First-principles data

1. BaCaO6Zr2 (Amm2, no. 38): BLYP atomic volume 15.3 Å^3/atom
2. Cd5SeTe4 (R3m, no. 160): MACE-MPA-0 (machine-learned potential) atomic volume 35.5 Å^3/atom